[HSE] O vacancy near the amorphous HfO2/amorphous InGaZn4O7 interface, 5.4 Å into the amorphous HfO2 from interface 1, at a site bonded to 3 Hf (remark: one site in one model; shallow levels aren't counted; the defect moves or rebonds away from this site; a lower structure may be missing): most stable charge state over the full E_F range of the a-InGaZn4O7 bandgap = 2 e
[r²SCAN] substitutional gallium (Ga_Al) near the interface in an amorphous Al2O3-on-InGaZn4O7 stack, both layers amorphous, 0.9 Å into the amorphous Al2O3 from interface 1, at a site bonded to 4 O (remark: one site in one model; shallow levels aren't counted): most stable charge state over the full E_F range of the a-InGaZn4O7 bandgap = 0.00 e